Calculations on the (Sc_Ga–O_N) defect complex in α-gallium nitride (in its lowest form at each charge) with r²SCAN (remark: not checked against measurements) yield a trace of the relaxation volume tensor for q = +1, E_F at the VBM of 6.0 Å³, a trace of the relaxation volume tensor for q = +1, E_F at the CBM of 11.7 Å³, a sensitivity of the defect formation energy to biaxial tensile strain in the (001) plane, charge state +1, electron chemical potential at the VBM of -179 meV/%, a minimum ∂E_form/∂ε over orientations, uniaxial tension along [100] with lateral relaxation, charge state +1, Fermi level at E_v of -66 meV/% and an upper limit over orientations of the formation energy vs. tensile strain slope, uniaxial stress along [100], charge +1, Fermi energy at the valence band edge of -49 meV/%.
Calculations on the (Ti_Al–Mg_Al) defect complex in wurtzite aluminum nitride (in its lowest form at each charge) with r²SCAN (remark: not checked against measurements) yield a trace of the relaxation volume tensor for q = -1, E_F at the VBM of 9.4 Å³, a trace of the relaxation volume tensor for q = -1, E_F at the CBM of 2.7 Å³, a sensitivity of the defect formation energy to biaxial tensile strain in the (001) plane, charge state -1, electron chemical potential at the VBM of -368 meV/%, a minimum ∂E_form/∂ε over orientations, uniaxial tension along [100] with lateral relaxation, charge state -1, Fermi level at E_v of -134 meV/% and an upper limit over orientations of the formation energy vs. tensile strain slope, uniaxial stress along [100], charge -1, Fermi energy at the valence band edge of -126 meV/%.
Calculations on In on Ge's site next to Sb on Ge's site in diamond-cubic Ge (Fd-3m) (in its lowest form at each charge) with HSE06 yield a V_rel (q = 0) of 22.1 Å³, a rate of change of formation energy with (001) in-plane biaxial tensile strain at charge 0 of -130 meV/%, a lowest slope of formation energy vs. tensile strain among defect orientations, uniaxial stress along [110], charge 0 of -67 meV/% and a dE_f/dε for uniaxial stress ∥ [110] (ε > 0 in tension, q = 0, max. over orientations) of -60 meV/%.
Calculations on C on Si's site next to Ga on Si's site in α-quartz SiO2 (P3221) (in its lowest form at each charge) with r²SCAN (remark: not checked against measurements) yield a trace of the relaxation volume tensor for q = -1, E_F at the VBM of -15.1 Å³, a trace of the relaxation volume tensor for q = -1, E_F at the CBM of -30.0 Å³, a sensitivity of the defect formation energy to biaxial tensile strain in the (001) plane, charge state -1, electron chemical potential at the VBM of 51 meV/%, a minimum ∂E_form/∂ε over orientations, uniaxial tension along [100] with lateral relaxation, charge state -1, Fermi level at E_v of -14 meV/% and an upper limit over orientations of the formation energy vs. tensile strain slope, uniaxial stress along [100], charge -1, Fermi energy at the valence band edge of 54 meV/%.
With DD-r2SCAN, we obtain for the (H_i–Be_Si) defect complex in 4H-silicon carbide (in its lowest form at each charge) (remark: not checked against measurements) a trace of the relaxation volume tensor for q = -1, E_F at the VBM of 2.9 Å³, a trace of the relaxation volume tensor for q = -1, E_F at the CBM of 2.4 Å³, a sensitivity of the defect formation energy to biaxial tensile strain in the (001) plane, charge state -1, electron chemical potential at the VBM of 35 meV/% and a first derivative of the defect formation energy with respect to tensile strain, [100] uniaxial stress, q = -1, Fermi level pinned at the top of the valence band of 14 meV/%.
With DD-r2SCAN, we obtain for the (Y_Hf–Sr_Hf) defect complex in ferroelectric orthorhombic hafnium oxide (in its lowest form at each charge) (remark: the pair may not be bound; not checked against measurements) a trace of the relaxation volume tensor for q = -3, E_F at the VBM of 23.7 Å³, a trace of the relaxation volume tensor for q = -3, E_F at the CBM of 18.2 Å³, a sensitivity of the defect formation energy to biaxial tensile strain in the (001) plane, charge state -3, electron chemical potential at the VBM of -442 meV/% and a first derivative of the defect formation energy with respect to tensile strain, [100] uniaxial stress, q = -3, Fermi level pinned at the top of the valence band of -64 meV/%.
Calculations on the (Sr_Hf–F_O) defect complex in HZO (HfZrO4) (Pc) (an ordered alloy, in its lowest form at each charge) with r²SCAN (remark: not checked against measurements) yield a trace of the relaxation volume tensor for q = -1, E_F at the VBM of 13.5 Å³, a trace of the relaxation volume tensor for q = -1, E_F at the CBM of 11.4 Å³, a sensitivity of the defect formation energy to biaxial tensile strain in the (001) plane, charge state -1, electron chemical potential at the VBM of -222 meV/% and a first derivative of the defect formation energy with respect to tensile strain, [100] uniaxial stress, q = -1, Fermi level pinned at the top of the valence band of -53 meV/%.
Calculations on the (V_In–Si_In) defect complex in CuAu-I ordered InGaAs2 (P-4m2) (an ordered alloy, in its lowest form at each charge) with r²SCAN (remark: the spin is unsure; not checked against measurements) yield a V_rel (q = 0) of -37.5 Å³, a rate of change of formation energy with (001) in-plane biaxial tensile strain at charge 0 of 176 meV/%, a minimum strain derivative of the defect formation energy over orientations, uniaxial tension along [100] of the tetragonal cell, charge state 0 of 54 meV/% and a formation energy change per unit tensile strain under uniaxial stress along [100] (tetragonal axes), highest value over orientations, q = 0 of 119 meV/%.
Calculations on In on Si's site next to interstitial Cr in diamond cubic Si (Fd-3m) (in its lowest form at each charge) with r²SCAN yield a V_rel (q = 0) of 17.8 Å³, a rate of change of formation energy with (001) in-plane biaxial tensile strain at charge 0 of -136 meV/%, a lowest slope of formation energy vs. tensile strain among defect orientations, uniaxial stress along [110], charge 0 of -74 meV/% and a dE_f/dε for uniaxial stress ∥ [110] (ε > 0 in tension, q = 0, max. over orientations) of -54 meV/%.
With DD-r2SCAN, we obtain for S on C's site next to a vacancy of C in C (Fd-3m) (in its lowest form at each charge) a trace of the relaxation volume tensor for q = -1, E_F at the VBM of 2.8 Å³, a trace of the relaxation volume tensor for q = -1, E_F at the CBM of 1.9 Å³, a sensitivity of the defect formation energy to biaxial tensile strain in the (001) plane, charge state -1, electron chemical potential at the VBM of -146 meV/%, a minimum ∂E_form/∂ε over orientations, uniaxial tension along [110] with lateral relaxation, charge state -1, Fermi level at E_v of -201 meV/% and an upper limit over orientations of the formation energy vs. tensile strain slope, uniaxial stress along [110], charge -1, Fermi energy at the valence band edge of 57 meV/%.
With r²SCAN, we obtain for diffusion of interstitial H in tetragonal molybdenum disilicide (MoSi2) (I4/mmm) (at the highest saddle for diffusion within the (001) plane, H next to 2 Si and 1 Mo) (remark: rough, from a coarse k-mesh) an Ω_rel of 3.8 Å³.
Calculations on Mg on Zr's site next to Si on Zr's site in monoclinic ZrO2 (P21/c) (in its lowest form at each charge) with HSE06 (remark: not checked against measurements) yield a trace of the relaxation volume tensor for q = -2, E_F at the VBM of 1.0 Å³, a trace of the relaxation volume tensor for q = -2, E_F at the CBM of 2.2 Å³, a sensitivity of the defect formation energy to biaxial tensile strain in the (001) plane, charge state -2, electron chemical potential at the VBM of 74 meV/% and a first derivative of the defect formation energy with respect to tensile strain, [100] uniaxial stress, q = -2, Fermi level pinned at the top of the valence band of -28 meV/%.